Simulation summary

HfTiGe (hafnium titanium germanide) (P$\bar{6}$2m), (10$\bar{1}$0) face, film 18.2 angstroms in thickness | r2SCAN | density of states within about 0.2 eV of the Fermi level: 0.725 states/eV per atom
PdAg$_{2}$Y$_{3}$Si$_{2}$Ge (Amm2) | LDA | density of states within about 0.4 eV of the Fermi level: 0.413 states/eV per atom